MgZnSe2 (P3m1), P3m1 order with 25% unlike pairs
functional: HSE06
calculated bandgap: 2.65 eV